HSE06 predicts that a silicon-for-gallium substitution in hexagonal Ga3La (P63/mmc) (1 in every 18 substituted) has a substitutional energy of 0.26 eV.

HSE06 predicts that a zirconium-for-scandium substitution (site 3 of 4) in trigonal InSc4YN6 (P3m1) (1 in every 12 substituted) has a substitutional energy of 0.05 eV.

r²SCAN+rVV10 predicts that Si substituting for P in In4NPAs2 (Pmm2) (1 in 4) (remark: doubtful: it includes the strain energy of another functional's geometry) has a substitutional energy of 1.81 eV.

PET-OMat-S (machine-learned potential) predicts that a lead-for-indium substitution in monoclinic In2AgSbTe2 (Cm) (1 in every 12 substituted) has a substitutional energy of 0.56 eV.

r²SCAN+D3(BJ) predicts that P substituting for Se (site 2 of 5) in Hf5S3Se5Te2 (P3m1) (1 in 15) has a substitutional energy of 1.47 eV.

HSE06 gives Hg substituting for Al (site 2 of 3) in GaAlP2 (C2) (1 in 9) (remark: doubtful: it includes the strain energy of another functional's geometry) a substitutional energy of 2.89 eV.

r2SCAN predicts that a silver-for-nickel substitution (6-fold site) in monoclinic InNi5Ca (C2/m) (1 in every 30 substituted) has a substitutional energy of 0.48 eV.

r2SCAN gives a lead-for-thallium substitution in monoclinic Au2Tl2ThTe4 (C2/m) (1 in every 8 substituted) (remark: doubtful: it includes the strain energy of another functional's geometry) a substitutional energy of 1.14 eV.

PBEsol gives Zr substituting for W (site 5 of 6) in Ta3W12Mo (C2/m) (1 in 36) (remark: doubtful) a substitutional energy of 0.66 eV.

r²SCAN+rVV10 predicts that a copper-for-hafnium substitution in tetragonal HfSiO4 (I41/amd) (1 in every 8 substituted) has a substitutional energy of 13.80 eV.

r2SCAN predicts that a copper-for-silicon substitution in CaF2-type NiSi2 (1 in every 32 substituted) has a substitutional energy of -0.60 eV.

r2SCAN predicts that a tin-for-silicon substitution in orthorhombic TiSrSi2O7 (Cmcm) (1 in every 8 substituted) (remark: doubtful: the cell isn't fully relaxed) has a substitutional energy of 5.58 eV.

r2SCAN predicts that an antimony-for-selenium substitution (site 1 of 3) in monoclinic Cd4Se3Te (Pc) (1 in every 12 substituted) has a substitutional energy of 2.36 eV.

rVV10 gives an iodine-for-tellurium substitution (site 2 of 2) in trigonal W2S2SeTe (P3m1) (1 in every 6 substituted) (remark: doubtful) a substitutional energy of 0.47 eV.

vdW-DF predicts that Co substituting for Zn in chalcopyrite ZnSiAs2 (I-42d) (1 in 8) (remark: doubtful: it includes the strain energy of another functional's geometry) has a substitutional energy of 1.44 eV.

N12 predicts that a lead-for-indium substitution (site 2 of 7) in rhombohedral In7P6As (R3m) (1 in every 21 substituted) (remark: doubtful: it includes the strain energy of another functional's geometry) has a substitutional energy of 1.45 eV.

r²SCAN+D3(BJ)-ATM gives a cadmium-for-tin substitution in hexagonal Sn2Pt4LaCa (P-6m2) (1 in every 8 substituted) a substitutional energy of 0.59 eV.

rev-vdW-DF2 gives an aluminum-for-scandium substitution (site 3 of 4) in orthorhombic Sc7YN8 (Pmmm) (1 in every 14 substituted) (remark: doubtful: it includes the strain energy of another functional's geometry) a substitutional energy of 2.59 eV.

MACE-MPA-0+D3(BJ) (machine-learned potential) predicts that a bismuth-for-titanium substitution in rhombohedral InTi3N (R-3m) (1 in every 21 substituted) has a substitutional energy of 3.62 eV.

PBEsol gives Rb substituting for Ba in Ba2SrGa (P4/mmm) (1 in 16) a substitutional energy of 0.94 eV.

PBEsol gives Cd substituting for Zn in Sc4Pd2NiZn (R-3m) (1 in 4) a substitutional energy of 0.28 eV.

r²SCAN-L predicts that Al substituting for Ir in Nb3Ir (Pm-3n) (1 in 8) (remark: doubtful: it includes the strain energy of another functional's geometry) has a substitutional energy of 0.83 eV.

PBEsol gives a gallium-for-germanium substitution (site 7 of 9) in trigonal Sn2Ge9Si (P3m1) (1 in every 36 substituted) (remark: doubtful) a substitutional energy of 0.03 eV.

rVV10 predicts that a phosphorus-for-sulfur substitution (next to 1 Hf and 2 Zr) in trigonal Zr3HfS4Se4 (P3) (1 in every 12 substituted) (remark: doubtful) has a substitutional energy of 2.36 eV.